HSE predicts that missing O atom near the interface of amorphous La2O3 with amorphous HfO2 (distance to interface 1 = 5.4 Å, in a-HfO2, Hf coordination number 3) (remark: one site in one model; a metastable level; not converged with the cell's size; this method missed its lab check; includes rebonding) has a vertical level above valence band of amorphous La2O3 (charge +1 to 0) of 4.73 eV, a relaxation energy after the vertical transition (charge +1 to 0) of 1.15 eV, a vertical level above valence band of amorphous La2O3 (charge 0 to +1) of 2.32 eV, a relaxation energy after the vertical transition (charge 0 to +1) of 1.25 eV and a mass-weighted displacement ΔQ between the charge states (+1/0) of 11.3 amu^½ Å. HSE gives missing O atom near the interface of amorphous La2O3 with amorphous SiO2 (distance to interface 1 = 4.1 Å, in a-La2O3, La coordination number 4) (remark: one site in one model; the glass itself may hold the carrier; a lower electronic state wasn't relaxed; not converged with the cell's size; this method missed its lab check) a vertical level above valence band of amorphous La2O3 (charge +1 to 0) of 4.79 eV, a relaxation energy after the vertical transition (charge +1 to 0) of 0.71 eV, a vertical level above valence band of amorphous La2O3 (charge 0 to +1) of 3.35 eV, a relaxation energy after the vertical transition (charge 0 to +1) of 0.74 eV and a mass-weighted displacement ΔQ between the charge states (+1/0) of 4.5 amu^½ Å.